DFT results

* gas-phase dissociative ionization e⁻ + ZrMeCl → ZrMe + Cl⁺ + 2 e⁻: CCSD(T)//ωB97X-D3(BJ) (remark: not checked against measurements; a ground state's spin is unsure; spin-contaminated) 0 K thermochemical limit for the reaction 17.98 eV
* ion-pair production in the gas phase (e + C2HF → C2H⁺ + F⁻ + e), parent molecule: fluoroacetylene: CCSD(T)//ωB97X-D3(BJ) (remark: not checked against measurements) 0 K thermochemical limit for the reaction 13.77 eV